[LAK on r2SCAN geometries] InGaZnO₄ with an amorphous structure, O atom (bonded to 2 In and 1 Ga; 2.99 Å from the defect) at interstitial H (charge -1; as a hydroxyl; nearest metals Ga at 2.2 Å, Ga at 2.5 Å, Ga at 2.7 Å, Zn at 2.8 Å and In at 3.0 Å) (remark: such values missed their lab check; a learned potential made the glass; metals trap two of the electrons, and in HSE06 such forms are almost never as stable as charge +1; includes a lasting rearrangement of the glass): C_Q (e²qQ/h) of ¹⁷O = 5.18 MHz